DFT results

optB88-vdW predicts that cubic Ag<sub>3</sub>TaSe<sub>4</sub> [P-43m, No. 215] has a heat of formation of -0.36 eV per atom. HSE predicts that trigonal Sb<sub>3</sub>GaP<sub>4</sub> [P3m1, No. 156] (remark: without LO-TO splitting) has a highest-frequency Γ mode without LO–TO splitting of 433 cm⁻¹. rigid-ion Morse (force field) gives monoclinic CaZn<sub>4</sub>O<sub>5</sub> [C2/m, No. 12] an atomic volume of 10.1 Å³ per atom. rVV10 predicts that trigonal Ga<sub>2</sub>GeSb<sub>2</sub>Te<sub>7</sub> [P-3m1, No. 164] has an atomic volume of 30.8 Å³ per atom. GGA-PBEsol predicts that trigonal RaPbSeO<sub>6</sub> [P312, No. 149] (in the RaPbTeO<sub>6</sub> lattice) (remark: doubtful) has a ⟨ε<sub>∞</sub>⟩ of 4.473 and a polarization-averaged long-wavelength refractive index of 2.115. PET-OMat-S (machine-learned potential) gives orthorhombic K<sub>2</sub>Mg<sub>3</sub>PbP<sub>4</sub> [C222, No. 21] an atomic volume of 27.1 Å³ per atom. GGA-PBEsol gives cubic Ti<sub>2</sub>NbPd [Fm-3m, No. 225] a room-temperature resistivity of 36.4 μΩ-cm. r²SCAN predicts that trigonal Zr<sub>2</sub>SSe<sub>3</sub> [P-3m1, No. 164] has a hole effective mass (harmonic mean over directions) of 0.598 m_0. PBEsol on HSE06 bands with spin–orbit coupling gives defect zinc-blende Si<sub>3</sub>P<sub>4</sub> ((110) in-plane biaxial strain of +0.75%) a μ<sub>e</sub> at room temperature (⊥ strained plane) of 218.2 cm² V⁻¹ s⁻¹, a one-third of the trace of the hole mobility tensor at room temperature of 233.4 cm² V⁻¹ s⁻¹, a mean in-plane hole mobility at room temperature (plane of strain) of 139.7 cm² V⁻¹ s⁻¹ and an out-of-plane hole mobility at room temperature (normal to the strain plane) of 421.0 cm² V⁻¹ s⁻¹. r²SCAN predicts that rhombohedral Sr<sub>2</sub>MgAg [R3m, No. 160] has a ρλ figure of merit for basal-plane transport of 17.27 10⁻¹⁶ Ω m² and a ρλ along the c-axis of 20.37 10⁻¹⁶ Ω m². MACE-MPA-0 (machine-learned potential) predicts that orthorhombic TiTa<sub>2</sub>NbC<sub>4</sub> [Pmm2, No. 25] has a heat of formation of -0.72 eV per atom. MACE-MPA-0 (machine-learned potential) gives rhombohedral La<sub>3</sub>FeBi [R3m, No. 160] ((0001) in-plane biaxial strain of +2%) an elastic strain energy of 6.890 meV atom⁻¹ and an average in-plane normal stress (+ tensile, − compressive) of 1.804 GPa. GGA-PBEsol gives hexagonal ScS [P-6m2, No. 187] a ρλ figure of merit for basal-plane transport of 8.183 10⁻¹⁶ Ω m² and a ρλ along the c-axis of 12.22 10⁻¹⁶ Ω m². SCAN predicts that tetragonal ZnPdAu<sub>6</sub> [I4/mmm, No. 139] (remark: doubtful: it includes the strain energy of another functional's geometry) has a heat of formation of -0.14 eV per atom. GGA-PBEsol gives tetragonal Li<sub>2</sub>HgSiSe<sub>4</sub> [I-4, No. 82] an atomic volume of 23.9 Å³ per atom. HISS predicts that Y3ScO [Pm-3m] has a near-Fermi-level density of states (DOS, window half-width ≈ 0.2 eV) of 1.071 states/eV per atom. mBEEF predicts that ordered In$_{0.25}$Ga$_{0.25}$Al$_{0.5}$N [I$\bar{4}$2m] (+2.4% biaxial strain in the (001) plane, other dimensions held) has an elastic strain energy of 16.68 meV atom⁻¹ and an average in-plane normal stress (+ tensile, − compressive) of 9.299 GPa. HSE predicts that rhombohedral Na<sub>4</sub>ZnP<sub>2</sub> [R-3m, No. 166] has a heat of formation of -0.45 eV per atom. r²SCAN gives MgZnSe2 [P-4m2] (+0.75% shear strain between [100] and [001]) an isotropic average of the lattice thermal conductivity tensor at room temperature of 14.58 W m⁻¹ K⁻¹, a κ<sub>ph</sub>(300 K) perpendicular to the c axis of 15.35 W m⁻¹ K⁻¹, a κ<sub>ph</sub> ∥ c at room temperature of 13.04 W m⁻¹ K⁻¹ and an orientation-averaged phonon thermal conductivity at room temperature for isotopically pure material of 15.54 W m⁻¹ K⁻¹. vdW-DF-C09 gives tetragonal MgTi<sub>2</sub>Sn [P4/mmm, No. 123] (in the MgSc<sub>2</sub>Sn lattice) (remark: doubtful) a magnetic moment per atom of 0.00 μ_B/atom. r2SCAN+SOC gives monoclinic RaN<sub>2</sub> [C2/c, No. 15] an atomic volume of 20.1 Å³ per atom. HSE gives monoclinic Zn<sub>2</sub>HgSeTe<sub>2</sub> [Cm, No. 8] a calculated electronic band gap of 1.10 eV. DFT-LDA predicts that orthorhombic InGa<sub>2</sub>AlAs<sub>4</sub> [Pmm2, No. 25] has a calculated direct gap E<sub>g</sub>,dir of 0.444 eV. AM05 gives trigonal MgScCuP<sub>2</sub> [P3m1, No. 156] (remark: doubtful: it includes the strain energy of another functional's geometry) a heat of formation of -0.82 eV per atom.